DFT results

formula; symmetry; case; method; remark; maximum zone-center phonon frequency (no LO-TO splitting) [cm⁻¹]
YPtSb; F-43m; -2% biaxial strain in the (001) plane; r²SCAN+SOC; without LO-TO splitting; 198
SnCSi6; P-42m; -; GFN1-xTB (tight binding); without LO-TO splitting; 474
Ni2MnIn; Fm-3m; -; PBEsol; without LO-TO splitting; 230
KLaO₂; R-3m, No. 166; -; PBEsol; without LO-TO splitting; 413
AlCu; P-6m2; +1.6% biaxial strain in the (0001) plane; PBEsol+D3(BJ)-ATM; without LO-TO splitting; 330
LaScAlN3; P3m1; -; PET-MAD-S 1.6 (machine-learned potential); without LO-TO splitting; 636
In2GaAlSe6; P-6m2; -; MACE-MPA-0 (machine-learned potential); without LO-TO splitting; 311
ordered Ge₀.₈₇₅Si₀.₁₂₅; P3m1, No. 156; -1.5% axial strain in the [11-20] direction; GFN1-xTB (tight binding); without LO-TO splitting; 322